Simulation summary

Formula & Space group & System & Method & Total magnetization of the cell [μB] & Largest on-site spin moment [μB] \\
\hline
VNb$_{4}$O$_{12}$ & P1 & Ti dopant on a Nb site (Ti$_{\mathrm{Nb}}$) (site 2 of 4), 1 of 8 replaced & r²SCAN+D3(BJ)-ATM & 1 & 0.784 \\
Sr2ZnO3 & Immm & P substituting for O (next to 1 Zn), 1 in 15 & r²SCAN+D4 & 1 & 0.365 \\